[HSE06 (relaxed in HSE06)] interstitial Cl in amorphous InGaZnO4 (cooled at 270 K/ps) (remark: a learned potential made the glass; not checked against measurements; a lower hop is often missed; one hop doesn't show how mobile it is): σ(Em,min) over sites, Cl single hop, q = -1 = 0.51 eV